{"formula": "La3FeO6 (lanthanum iron oxide)", "sg": "Cmc21, No. 36", "xc": "r2SCAN+U", "remark": "without LO-TO splitting", "highest zone-center phonon [cm-1]": 638}
{"formula": "Sr(N3)2", "sg": "Fddd", "xc": "r2SCANh", "remark": "without LO-TO splitting", "highest zone-center phonon [cm-1]": 2209}